compound	symmetry	theory	mean interatomic distance between tantalum and its 9 nearest neighbouring atoms [Å]
CuTaNbSb3	I212121	r2SCAN meta-GGA	2.879